Computed values

crystal & symmetry & system & functional & remark & result \\
\hline
a 3-atom Nb cluster on hydroxylated α-Al2O3(0001), with 15.3 bridging OH per nm² & - & unreacted with the surface & rev-vdW-DF2 & the same calculation in r2SCAN+rVV10 missed its lab check; may include a change of the surface itself; rests on an intact structure that is metastable against reacting with the surface & energy difference between heaped or upright and flat-lying structures (former minus latter) -0.19 eV \\
N$_{2}$O* → N$_{2}$* + O* step on the (0001) facet of Ru precovered with 0.6 p-cymene per nm² & - & 1.59 nm² cell, cymene: p-cymene & RPBE//rev-vdW-DF2 & not checked against measurements & energy of reaction with all species adsorbed separately -3.02 eV \\
one S atom on free-standing graphene with a trivacancy & - & at the transition state for passing through & r2SCAN+rVV10 & bonds of the sheet break open; the top is a crossing of two spin states, not a saddle & distance from the centre plane of the sheet 0.32 angstrom; S Bader charge 0.41 e; m_S within the PAW augmentation sphere 0.13 Bohr magnetons; d$_{min}$(guest S–sheet C) 1.72 angstrom; max. atomic displacement (sheet) 0.46 angstrom; membrane deformation energy 1.32 eV \\
cubic yttrium sesquioxide & Ia$\bar{3}$ & zirconium dopant on an yttrium site (ZrY), charge -1, on the Y site with 6 O at 2.25 to 2.33 Å, atom: Y with 6 O at 2.24 to 2.45 Å, 3.5 Å from the defect & PBEsol ΔSCF on r2SCAN geometries & such values missed their lab check, which had only other elements & Y 3d XPS chemical shift vs. the equivalent site in the defect-free crystal -0.91 eV; Y 3d core-level binding energy shift relative to the average over Y sites in the perfect crystal -0.93 eV \\
non-crystalline In–Ga–Zn oxide with [In]:[Ga]:[Zn] = 1:4:1 & - & O atom (bonded to 2 In and 2 Ga; to 1 In and 2 Ga without the defect; 3.36 Å from the defect) at an O vacancy holding one H (charge -1; as H on metal; the missing O was bonded to 1 In and 2 Ga; nearest metals In at 1.8 Å, Ga at 1.8 Å, Ga at 2.4 Å, Ga at 3.2 Å and Ga at 3.3 Å) & DFT-r2SCAN & not checked against measurements; a learned potential made the glass; metals trap two of the electrons, and in HSE06 such forms are almost never as stable as charge +1; without the cell's charged background, about 0.2 eV higher per unit of positive charge; with the core hole its sign may differ & initial-state ΔBE(O 1s) vs. the O mean in the defect-free film -0.23 eV; ΔE$_{B}$(O 1s, initial state) with respect to the same site in the defect-free cell 0.08 eV \\
reaction Co(acac)3* → Co(acac)2* + acac* on Co/Si-terminated CoSi2(110) & - & acac: acetylacetonate & harmonic transition-state theory on rev-vdW-DF2 & this method missed its lab check on barriers; DFT didn't follow the whole path & log10 of the forward rate constant in s⁻¹ at 200 °C 6.7; log10 of the forward rate constant in s⁻¹ at 300 °C 8.0; log10 of the forward rate constant in s⁻¹ at 400 °C 9.0; log10(k$_{rev}$/s⁻¹) at 300 °C, per site at unit coverages -10.8; common logarithm of the reaction probability per molecule striking the surface from the gas at 300 °C 0.0 \\
WN & Pm-3m & interstitial Br, most stable site, Br takes a site of N and pushes that atom out, Br next to 3 W and 7 N, host N/W displaced off the lattice sites & DFT-r2SCAN & - & shortest Br-W interatomic distance 2.38 angstrom; shortest Br-N interatomic distance 2.61 angstrom; Br–vacancy distance (vacancy on the nearest ideal N site) 0.42 angstrom; distance from Br to the nearest W vacancy 1.6 angstrom \\
monoclinic hafnium(IV) oxide & P2$_{1}$/c & indium-scandium pair (InHf–ScHf), charge -1, spin 1/2, about C1 symmetry, nucleus: O with 2 Hf at 2.01 to 2.12 Å and 1 In at 2.11 Å, 2.93 Å from the atom with the most spin & DFT-HSE06 & a lower, rearranged state exists & N$_{p}$↑ − N$_{p}$↓ in the atom's PAW sphere 0.025 electrons \\
non-crystalline In–Ga–Zn oxide with [In]:[Ga]:[Zn] = 1:1:4 & - & Ga atom (neighbours O at 1.83, 1.85 and 1.87 Å; H at 1.63 Å; nearest metal Zn at 2.97 Å; 1.63 Å from the defect) at an O vacancy holding two H (charge 0; as two H on metals; the missing O was bonded to 1 In, 1 Ga and 2 Zn; nearest metals Ga at 1.8 Å, Zn at 2.1 Å, In at 2.4 Å, Zn at 2.6 Å and Ga at 3.3 Å) & LAK on r2SCAN geometries & such values missed their lab check; a learned potential made the glass; the sign means little, as η is near 1 & ⁷¹Ga QCC (C_Q) -6.1 MHz; asymmetry η$_{Q}$ of the quadrupole coupling tensor 0.90 \\
interstitial H in amorphous In-Ga-Mg oxide (In:Ga:Mg = 1:1:1) & - & mean over sites & DD-PBE0 & a learned potential made the glass; not checked against measurements; some of its traps are shallow in r2SCAN, and may ionise in a larger cell & (-/+) level's depth below the conduction band minimum 0.20 eV; depth of the ε(+1/-1) transition level below the CBM, after any downhill hop at each charge 0.15 eV \\
Nb2/Ag(111) & - & lowest form found, unreacted with the surface & DFT-PBEsol & the same calculation in r2SCAN+rVV10 missed its lab check; the program warned about an electronic state & average binding energy per atom of the supported cluster, free-atom reference (positive = bound) 4.95 eV \\
SiHMe3 adsorbed on a free monolayer of WS2 & - & coverage 0.72 per nm², intact & RPBE-D3//r2SCAN+rVV10 & not checked against measurements & electronic adsorption energy ΔE$_{ads}$, exothermic negative -0.43 eV \\